Simulation summary

Calculations on Cu hopping between interstitial positions in HfO<sub>2</sub> (hafnium dioxide) in Pca2<sub>1</sub>, no. 29 (polar orthorhombic, singly positive) with HSE06 yield a migration barrier (along [0 0 1]) of 1.16 eV. Calculations on Sb migration by the interstitial mechanism in La2O3 in P-3m1 (hexagonal, charge +5) with HSE06 yield a migration barrier (within the (0 0 1) plane) of 2.08 eV. Calculations on vanadium hopping between interstitial positions in CaF<sub>2</sub> (calcium difluoride) in Fm-3m, no. 225 (fluorite-type, doubly positive, unpaired electrons: 3) with HSE06 (remark: r2SCAN's barrier changed by -0.35 eV from the smaller supercell to the larger, so it may not be converged in the cell's size) yield a migration barrier (in all three dimensions) of 2.33 eV. Calculations on migration of the S<sub>O</sub>–Va<sub>O</sub> pair in MgO (magnesia) (net charge 0) with r2SCAN yield a migration barrier (in all three dimensions) of 4.96 eV and a top of the highest hop in which the guest moves of 4.96 eV. Calculations on Li migration by the interstitial mechanism in BAs in F-43m (zinc-blende, charge +1) with HSE06 yield a migration barrier (in all three dimensions) of 1.40 eV. With HSE06, we obtain for Ag hopping between interstitial positions in WSe<sub>2</sub> (tungsten(IV) selenide) in P6<sub>3</sub>/mmc, no. 194 (bulk 2H, singly positive) a migration barrier (within the (0 0 1) plane) of 0.52 eV. With HSE06, we obtain for F migration by the interstitial mechanism in Al2O3 (corundum, charge +1) (remark: At the highest saddle the closed shell isn't the lowest electronic state; this method missed its lab check) a migration barrier (within the (0 0 1) plane) of 2.73 eV. With RPA+ on HSE06's orbitals, we obtain for Fe hopping between interstitial positions in SiC (carborundum) (3C, doubly positive) (remark: At the highest saddle the closed shell isn't the lowest electronic state; If the spin changes on the way, to 4 unpaired electrons, the barrier in r2SCAN could be as low as 2.76 eV; If the spin changes on the way, to 4 unpaired electrons, the barrier in HSE06 could be as low as 2.55 eV; If the spin changes on the way, to 2 unpaired electrons, the barrier in r2SCAN in the smaller cell could be as low as 2.86 eV; this method missed its lab check) a migration barrier (in all three dimensions) of 3.39 eV.